First-principles data

With hybrid DFT (HSE06), we obtain for KNaSiF6 (potassium sodium hexafluorosilicate) in F-43m, no. 216 a theoretical VBM–CBM gap of 9.84 eV. With an optimally tuned hybrid with spin-orbit coupling, we obtain for Ag2InAlTe4 in I-4, no. 82 a theoretical VBM–CBM gap of 1.60 eV. Calculations on Ba2HgWO6 in Fm-3m, no. 225 with hybrid DFT (HSE06) yield a theoretical VBM–CBM gap of 3.87 eV. Calculations on NaGaTeSe in Cc, no. 9 with hybrid DFT (HSE06) yield a theoretical VBM–CBM gap of 2.54 eV.